Simulation summary

r²SCAN+rVV10 run on monoclinic Rb3Y2PaS6 (C2/m) finished: electric field gradient V_zz at Y = 1.75 ×10²¹ V/m², asymmetry parameter η of the Y EFG tensor = 0.01
r²SCAN+U run on trigonal BaFePuO6 (P-31c) finished: electric field gradient V_zz at O = 4.52 ×10²¹ V/m², asymmetry parameter η of the O EFG tensor = 0.69, unsigned quadrupole coupling constant (QCC) of O = 2.80 MHz, position of the highest-frequency peak in the oxygen NQR spectrum = 0.779 MHz